Computed values

Calculations on YPSe4 [P-1] with r²SCAN+rVV10 yield a volume of 27 Å3/atom. With DFT (r2SCAN), we obtain for Mg2TiO3 [P6_3/mmc] a volume of 9 Å3/atom. Calculations on RbCu3Se2 [C2/m] with r²SCAN+rVV10 yield a volume of 20 Å3/atom. With DFT (r2SCAN), we obtain for Y5RhAu9 [I4mm] a volume of 21 Å3/atom.